Simulation summary

orthorhombic Ba2In2O5 (barium indate) (Ima2), uniaxially strained by -2.25% along [100], zero transverse strain by GGA-PBEsol => effective mass of electrons 0.26 m_0
trigonal GaY2N3 (P3m1) by DFT-LDA => effective mass of electrons 0.20 m_0